Computed values

compound  case  theory  remark  ΔE<sub>rxn</sub> (separated reactants → separated products) [eV]
Si dangling bond (backed by two Si and one O) near the interface of SiO2 on Si(001) under 1.5% biaxial compression  0.7 Å into the Si from interface 2, total charge 0, reaction: Si• + H2 → Si-H + H  HISS  one path at one site in one model; the same calculation in HSE06 missed its lab check  1.17
N dangling bond (backed by two Si) near the interface of Si<sub>3</sub>N<sub>4</sub> on the polar faces of GaN  1.8 Å into the amorphous Si3N4 from interface 2, the N face, (000-1), of GaN against Si3N4, total charge 0, reaction: N• + H2 → N-H + H  HISS  one path at one site in one model; an end point may not be fully relaxed; not checked against measurements  -0.26